Calculated properties

DFT-r2SCAN gives OsCl4 (space group Cmmm) a magnetic moment per atom of 0.00 μB/atom.